{"compound": "hexagonal antiperovskite Ba3SbN", "space_group": "P63/mmc", "method": "HSE06+SOC", "900 K intrinsic carrier concentration [cm⁻³]": 1.4e+16}
{"compound": "cubic diamond (C)", "method": "DFT-r2SCAN", "orientation-averaged linear expansion coefficient α(300 K) [ppm/°C]": 1.1, "mean α_L (300–1000 K) [ppm/°C]": 3.2, "full-QHA average linear expansion coefficient α at room temperature [ppm/°C]": 1.1, "Gruneisen constant at room temperature": 0.81, "rate of pressure rise with temperature at constant volume at room temperature [MPa/K]": 1.4, "volumetric expansion from zero-point vibrations relative to the static lattice [% of volume]": 1.14, "observed": "linear thermal expansion coefficient = 1 10⁻⁶/K (diamond, below 500 C), Grüneisen parameter = 1.1 (diamond, derived from expansion, compressibility and heat capacity)"}
{"compound": "SbBO3", "space_group": "Cc, No. 9", "method": "r2SCAN and r2SCAN+rVV10", "clamped-ion dielectric permittivity ε(∞)": 3.58, "ionic dielectric constant": 4.12, "refractive index n": 1.89, "n_max − n_min": 0.148, "optical reflectivity at photon energies below E_g": 0.095, "clamped-ion polarisability [Å³ per formula unit]": 7.56}
{"compound": "barium bismuth oxide Ba5Bi2O2", "space_group": "P4/mmm, No. 123", "method": "r2SCAN+rVV10 and r2SCAN", "position of the strongest infrared absorption band [cm^-1]": 121, "absolute infrared intensity of the most intense band [km/mol]": 2599, "summed IR intensity ΣI_IR [km/mol]": 4417, "highest polar LO phonon frequency [cm^-1]": 302}
{"compound": "C12H6KN4O2S", "space_group": "P21/m, No. 11", "method": "r2SCAN+rVV10 and HSE06", "remark": "has imaginary modes", "highest polar LO phonon frequency [cm^-1]": 3204}
{"compound": "zinc rhodium selenide ZnRh2Se4", "space_group": "Fd-3m, No. 227", "method": "DFT-r2SCAN", "highest polar LO phonon frequency [cm^-1]": 272}
{"compound": "calcium platinum gallium oxide Ca2PtGaO6", "space_group": "P21/c, No. 14", "method": "DFT-r2SCAN", "F_vib(50 K) [meV per atom]": 63, "F_vib(100 K) [meV per atom]": 61, "F_vib(200 K) [meV per atom]": 53, "F_vib(298 K) [meV per atom]": 37, "F_vib(600 K) [meV per atom]": -50, "F_vib(1000 K) [meV per atom]": -220}
{"compound": "Ba2Zn2Bi2O", "space_group": "P63/mmc", "method": "r2SCAN+rVV10", "r.m.s. amplitude of thermal vibration of O along the c-axis at T = 298 K [Å]": 0.091, "298 K rms displacement ⟨u_⊥c²⟩^(1/2) of oxygen atoms [Å]": 0.112}
{"compound": "BaSrAg2As2", "space_group": "P-3m1", "system": "electrons", "method": "HSE06+SOC", "S at carrier concentration 1e+18 cm⁻³ and T = 900 K [μV K⁻¹]": -59, "S at carrier concentration 1e+19 cm⁻³ and T = 900 K [μV K⁻¹]": -445, "S at carrier concentration 1e+20 cm⁻³ and T = 900 K [μV K⁻¹]": -296, "S at carrier concentration 1e+21 cm⁻³ and T = 900 K [μV K⁻¹]": -128}
{"compound": "lanthanum magnesium aluminum oxide LaMgAl11O19", "space_group": "P63mc, No. 186", "method": "DFT-r2SCAN", "clamped-ion dielectric permittivity ε(∞)": 3.24, "ionic dielectric constant": 9.24, "refractive index n": 1.80, "n_max − n_min": 0.006, "optical reflectivity at photon energies below E_g": 0.081, "clamped-ion polarisability [Å³ per formula unit]": 30.4, "observed": "LaMgAl11O19 (hexagonal, P63/mmc): refractive index = 1.764 (single crystal, along c)"}
{"compound": "zinc chromium vanadium oxide Zn2CrV3O8", "space_group": "R-3, No. 148", "system": "temp. 600 K", "method": "r2SCAN+U", "third- to second-order force ratio F_3/F_2 in percent at classical thermal displacements": 23, "percent of heat-carrying phonon scattering due to four-phonon processes": 7, "Wigner coherence term as a percentage of total κ_L": 5}
{"compound": "TeSe2O6", "space_group": "P21/c", "system": "holes", "method": "r2SCAN+SOC", "S at carrier concentration 1e+18 cm⁻³ and T = 900 K [μV K⁻¹]": 665, "S at carrier concentration 1e+19 cm⁻³ and T = 900 K [μV K⁻¹]": 467, "S at carrier concentration 1e+20 cm⁻³ and T = 900 K [μV K⁻¹]": 271, "S at carrier concentration 1e+21 cm⁻³ and T = 900 K [μV K⁻¹]": 94}
{"compound": "barium strontium sulfide BaSrS2", "space_group": "R-3m, No. 166", "method": "r2SCAN+rVV10", "maximum phonon frequency [cm^-1]": 276, "highest LO phonon frequency at Γ [cm^-1]": 276, "⟨ω_ph⟩ [cm^-1]": 147, "θ_D (from mean phonon frequency) [K]": 283, "maximum phonon gap [cm^-1]": 13, "zero-point energy correction [meV per atom]": 27.4}
{"compound": "ferroelectric orthorhombic HfO2", "method": "DFT-r2SCAN", "powder SHG coefficient [pm/V]": 3.79, "largest nonlinear optical coefficient d with fundamental and second harmonic polarised in the same direction [pm/V]": 6.80, "Miller's delta [pm/V]": 0.075}
{"compound": "Al2GeS", "space_group": "I-42d, No. 122", "method": "r2SCAN+SOC", "S_a (undoped, 900 K) [μV K⁻¹]": -479, "thermoelectric power of the undoped crystal parallel to the c axis at 900 K [μV K⁻¹]": -409}
{"compound": "Ca5SeS4", "space_group": "C2/m, No. 12", "system": "temp. 600 K", "method": "DFT-r2SCAN", "frequency at 50% cumulative lattice thermal conductivity for 100 nm grains [cm^-1]": 101, "frequency at 90% cumulative lattice thermal conductivity for 100 nm grains [cm^-1]": 207}